According to DD-r²SCAN, an In vacancy defect in c-indium oxide (at the In site with 6 O neighbors (average distance 2.19 Å), spin moment 2 μB in the +1 charge state and 1 μB in the 0 charge state) (remark: the same atoms are lower as another defect; the host also self-traps holes; such values missed their lab check) has a vertical emission energy if radiative (hole capture at charge 0) of 0.35 eV and a vertical photoionization energy (hole release from charge +1) of 2.59 eV. At the HSE06 level, Cu incorporated on the Hf sublattice in HZO in #7 (polar orthorhombic phase, Hf and Zr in alternate (001) planes, charge -1, spin 1, about C1 symmetry, nucleus: Hf with 7 O at 2.03 to 2.32 Å, 3.71 Å from the atom with the most spin) (remark: hardly checked against measurements for such a metal; the isotropic part lacks core polarization) shows an isotropic ¹⁷⁷Hf hyperfine coupling a of 1.68 MHz and an axial ¹⁷⁷Hf hyperfine coupling b (A∥ = a + 2b) of 0.58 MHz. According to r²SCAN+rVV10, the reaction GaCl3(g) → GaCl2* + Cl* (dissociative adsorption) at neighbouring atoms of two dimers in one row (bare Si and bare Si) on otherwise H-covered Si(001)-2×1 (2.36 nm² cell) (remark: this method missed its lab check on barriers; no saddle was found) has an activation barrier (from the start of the path) of 0.00 eV. According to r²SCAN+rVV10, AlCl3 adsorbed on methylated amorphous SiO2 (a model of SiOCH), with 2.8 Si-CH3 and 1.4 OH per nm² (1.45 nm² cell) (remark: not checked against measurements; one patch of a glass that a learned potential made; the slab may have a lower form) has a molecular adsorption energy (negative if bound) of -1.45 eV. At the rev-vdW-DF2 on r²SCAN+rVV10 geometries level, one N2 molecule in Si₄₄N₆₂H₂₆ supercell representing amorphous SiN:H with 20 at% H (lowest-energy site in one cell, centered 2.13 Å from the nearest atom of the pristine glass, shortest contact N–H 2.11 Å) (remark: not checked against measurements; the glass is a bond-switching model; for the intact gas, which may also react with the glass) shows a solution energy (from the free gas, negative if bound) of 0.54 eV. At the LC-ωPBE-D3(BJ)/SMD//B3LYP-D4 level, the aqueous reaction HCl + Ge(OH)3(NH2) → NH3 + GeCl(OH)3 (undissociated molecules at 1 mol/L in pure water, no explicit solvent) (remark: checked against only a few measurements) shows a Gibbs energy of reaction at 25 °C of -45.0 kJ/mol. According to RPBE on r²SCAN geometries, vacancy-mediated migration of Co in RuTi in #221 (replacing ruthenium, paired with a vacancy on the Ru sublattice, rich limits from elemental solids or vacancy formation energy falling to zero, secondary compounds ignored) (remark: the same calculation in r2SCAN missed its lab check; an upper bound; diffusion in real samples may be far faster) has an activation energy of diffusion with equilibrium vacancies (Ru-rich) of 6.30 eV and an activation energy of diffusion with equilibrium vacancies (Ti-rich) of 4.82 eV. According to RPBE + harmonic transition-state theory on rescaled r²SCAN geometries and vibrations, interstitial He (Heᵢ) diffusion in ruthenium aluminide in #221 (remark: not checked against measurements; the barrier differs much at the rougher settings that chose the path; most of the impurity would be trapped at vacancies, so a measured diffusivity would be lower) has a log10 of the diffusivity in m²/s (100 °C) of -11.6, a log10 of the diffusivity in m²/s (400 °C) of -9.3, a log10 of the diffusivity in m²/s (800 °C) of -8.2, an activation energy of diffusion (Arrhenius slope at 400 °C) of 0.39 eV and a log10 of the diffusion prefactor D0 in m²/s (400 °C) of -6.3. At the RPBE level, the GeH₄ adsorption complex on clean Ir(111) (coverage 0.98 per nm², reacted: split into GeH (on Ir) and 3 × H (on Ir), 3 Ge-H bonds opened) shows a shortest bond from adsorbate Ge to surface Ir of 2.42 Å. At the HSE06 (relaxed in HSE06) level, a peroxide-type STH defect (q = +2) in a-InGaZnO (In/Ga/Zn = 1/3/2) (on atoms within a few Å of an O site at the top of the valence band, originally bonded to Zn at 1.93 Å, Zn at 2.07 Å, In at 2.09 Å, Zn at 2.14 Å) (remark: a learned potential made the glass; not checked against measurements, and a related check on crystals missed; one site in one model) shows an effective correlation energy U of -0.36 eV. At the DD-r²SCAN level, the H interstitial in gallium nitride (net magnetization 1 μB (q = 0), 0 μB (q = -1)) (remark: one charge is never the lowest (negative U); such values missed their lab check) shows an emission width at 0 K (hole capture at charge -1) of 0.45 eV. At the r²SCAN+rVV10 level, NiCp2 adsorbed on fluorinated monoclinic HfO2(-111), with 18.3 F per nm² (coverage 0.76 per nm², intact) (remark: the surface is metastable, as it has a lower form; a bond of the surface opens) shows a shortest nonbonded distance from adsorbate C to surface Hf of 3.42 Å, a largest change in Ni-C bond length on adsorption of -0.023 Å and a largest change in C-C bond length on adsorption of 0.011 Å.